First-principles data

NdCo2Si2 [I4/mmm] | r²SCAN | maximum ρλ over the transport axes 18.9 ×10⁻¹⁶ Ω m²
LaIr2Zn5 [Immm, orthorhombic] | r²SCAN | maximum ρλ over the transport axes 24.2 ×10⁻¹⁶ Ω m²
PrCdGa [P-62m] | r²SCAN | maximum ρλ over the transport axes 190 ×10⁻¹⁶ Ω m²
Hf2Ru3In [P4/mmm, tetragonal] | r²SCAN | maximum ρλ over the transport axes 16.2 ×10⁻¹⁶ Ω m²
BaZnGa3 [I4mm, tetragonal] | r²SCAN | maximum ρλ over the transport axes 22.3 ×10⁻¹⁶ Ω m²
HfPd3In2 [Cmmm] | r²SCAN | maximum ρλ over the transport axes 38.1 ×10⁻¹⁶ Ω m²
Pd3Cu4Ag [I4/mmm, tetragonal] | r²SCAN | maximum ρλ over the transport axes 14.1 ×10⁻¹⁶ Ω m²
ZrMnC [P-62m] | r²SCAN | maximum ρλ over the transport axes 42.8 ×10⁻¹⁶ Ω m² | spin polarization P of the electric current 4 %
Y3AgS [Pnma, orthorhombic] | r2SCAN+rVV10 | maximum ρλ over the transport axes 137 ×10⁻¹⁶ Ω m²
Na4Pu3ZrS8 [R-3m, rhombohedral] | r²SCAN | maximum ρλ over the transport axes 333 ×10⁻¹⁶ Ω m² | spin polarization P of the electric current 100 %
Sc4Pt5Al [P4/mmm] | r²SCAN | maximum ρλ over the transport axes 23.6 ×10⁻¹⁶ Ω m²
Mg3Rh2Ga3 [Cmcm, orthorhombic] | r²SCAN | maximum ρλ over the transport axes 17.4 ×10⁻¹⁶ Ω m²